Calculated properties

* A15 PtV3, biaxially strained by +3% in the (110) plane: MEAM (force field) E_strained − E_unstrained 18.36 meV per atom, average in-plane normal stress (+ tensile, − compressive) 7.093 GPa
* Nb2O9Pb3Zr (Cmmm), +2.4% biaxial strain parallel to (001), zero out-of-plane strain: PET-OMat-S (machine-learned potential) E_strained − E_unstrained 18.69 meV per atom, average in-plane normal stress (+ tensile, − compressive) 8.213 GPa